formula  system  method  remark  result
hydrogen-passivated Si(100)-2×1 surface with a single H on every dimer atom  surface Si atom (bonded to H and 2 Si, and to P of the adsorbate; level with the adsorbate-free surface's top heavy atom) beside reacted PCl3 (split into Cl2P (on Si) and Cl (on Si)), θ = 0.85 nm⁻²  HSE06 ΔSCF on r²SCAN+rVV10 geometries  its lab check passed, but had no case like this; other products may be lower  core-level Si 2p3/2 binding energy (from the vacuum level of the adsorbate-free surface, calibrated to one measured line) 104.33 eV; core-level Si 2p3/2 binding-energy shift (relative to the substrate's own line) 0.42 eV
(101) face of alpha-cristobalite (SiO2) bearing 4.9 fluorine atoms per square nanometer  surface Si atom (bonded to 4 O; 2.4 Å below the surface's top heavy atom; one of 4 alike)  HSE06 ΔSCF on r²SCAN+rVV10 geometries  its lab check passed, but had no case like this  core-level Si 2p3/2 binding energy (from the vacuum level, calibrated to one measured line) 109.87 eV; core-level Si 2p3/2 binding-energy shift (relative to the substrate's own line) 0.03 eV
clean (010) face of orthorhombic NiSi (Pnma, shortest axis b)  surface Si atom (bonded to 4 Ni and Si, and to N of the adsorbate; level with the adsorbate-free surface's top heavy atom) beside intact adsorbed SiH2(NMe2)2, θ = 0.89 nm⁻²  RPBE ΔSCF on r²SCAN+rVV10 geometries  its lab check passed, but had no case like this; the thin slab distorts; the surface is metastable, as it has a lower form  core-level Si 2p3/2 binding energy (from the Fermi level, calibrated to one measured line) 100.20 eV; core-level Si 2p3/2 binding-energy shift (relative to the substrate's own line) 0.52 eV
clean C54-TiSi2(001)  Si atom (bonded to H, and to 2 Si and 2 Ti of the surface) of intact adsorbed Si2H6, θ = 0.64 nm⁻²  r²SCAN ΔSCF on r²SCAN+rVV10 geometries  its lab check passed, but had no case like this; the thin slab distorts; the surface is metastable, as it has a lower form; partly dissociated, with a bond stretched by over 18%; at best metastable, as a reacted form is lower  core-level Si 2p3/2 binding energy (from the Fermi level, calibrated to one measured line) 99.81 eV; core-level Si 2p3/2 binding-energy shift (relative to the substrate's own line) 0.84 eV; initial-state part of the Si 2p3/2 shift (relative to the substrate's own line) 0.60 eV; final-state (screening) part of the Si 2p3/2 shift (relative to the substrate's own line) 0.24 eV
adsorbate-free Mo (110) facet  Si atom (bonded to H, and to 3 Mo of the surface) of intact adsorbed Si2H6, θ = 0.89 nm⁻²  RPBE ΔSCF on r²SCAN+rVV10 geometries  its lab check passed, but had no case like this; partly dissociated, with a bond stretched by over 18%; at best metastable, as a reacted form is lower  core-level Si 2p3/2 binding energy (from the Fermi level, calibrated to one measured line) 99.92 eV
amorphous Si3N4 with 4.3 F and 4.3 NH per nm²  surface Si atom (bonded to F and 3 N; 1.5 Å below the surface's top heavy atom; one of 4 alike)  PBEsol ΔSCF on r²SCAN+rVV10 geometries  its lab check passed, but had no case like this; one small patch, and a learned potential made the glass; the surface is metastable, as it has a lower form  core-level Si 2p3/2 binding energy (from the vacuum level, calibrated to one measured line) 107.78 eV; core-level Si 2p3/2 binding-energy shift (relative to the substrate's own line) 0.93 eV
Si0.5Ge0.5(100) surface with OH bound to the Si atom and H to the Ge atom of each dimer, on alternating sides of the row  surface Si atom (bonded to O and 2 Ge, and to O of the adsorbate; 0.9 Å below the adsorbate-free surface's top heavy atom) beside reacted O2 (inserted into a surface Si-Si bond), θ = 0.82 nm⁻²  HSE06 ΔSCF on r²SCAN+rVV10 geometries  one random arrangement of the alloy; other products may be lower  core-level Si 2p3/2 binding energy (from the vacuum level of the adsorbate-free surface, calibrated to one measured line) 105.32 eV; core-level Si 2p3/2 binding-energy shift (relative to the substrate's own line) 1.58 eV
Ir(111)-(2×2) with 0.25 ML of O in fcc sites  Si atom (in C3H9Si; bonded to 3 C, and to O of the surface) of reacted SiMe3Cl (split into C3H9Si (on O) and Cl (on Ir)), θ = 0.98 nm⁻²  r²SCAN ΔSCF on r²SCAN+rVV10 geometries  its lab check passed, but had no case like this; other products may be lower  core-level Si 2p3/2 binding energy (from the Fermi level, calibrated to one measured line) 100.13 eV
bare CoSi2(111), ending in a Si-Co-Si trilayer  surface Si atom (bonded to 3 Co and 2 Si, and to N of the adsorbate; level with the adsorbate-free surface's top heavy atom; one of 2 alike) beside reacted Sn(NMe2)4 (split into C6H18N3Sn (on Co and Si) and C2H6N (on Si)), coverage 0.91 per nm²  RPBE ΔSCF on r²SCAN+rVV10 geometries  its lab check passed, but had no case like this; other products may be lower  core-level Si 2p3/2 binding energy (from the Fermi level, calibrated to one measured line) 99.51 eV; core-level Si 2p3/2 binding-energy shift (relative to the substrate's own line) 0.02 eV
bare RuAl(110)  Si atom (in C5H16NSi2; bonded to N and 2 C, and to Ru of the surface) of reacted SiMe3(NHSiMe3) (split into C5H16NSi2 (on Ru) and CH3 (on Ru)), coverage 1.00 per nm²  RPBE ΔSCF on r²SCAN+rVV10 geometries  its lab check passed, but had no case like this; other products may be lower  core-level Si 2p3/2 binding energy (from the Fermi level, calibrated to one measured line) 99.98 eV